Calculated properties

monoclinic Rb2AgAcBr6 (P2_1/c) by r2SCAN+rVV10 → volume per atom 35.6 Å3/atom
orthorhombic Ta6Mo5Sn (Immm) by DFT-r2SCAN → volume per atom 17.1 Å3/atom
Cs2KEuCl6 (Fm-3m) by r2SCAN+rVV10 → volume per atom 34.8 Å3/atom
SrAg2MgCl6 (R3) by r2SCAN+rVV10 → volume per atom 24.5 Å3/atom
CaPdGa2Si (Cmcm) by DFT-r2SCAN → volume per atom 18.5 Å3/atom
monoclinic CaZn11Ge (C2/m) by DFT-r2SCAN → volume per atom 15.8 Å3/atom
monoclinic K2NpO2Br4 (C2/m) by r2SCAN+U → volume per atom 29.4 Å3/atom
monoclinic Ti6FeNi5 (P2/m) by DFT-r2SCAN → volume per atom 13.3 Å3/atom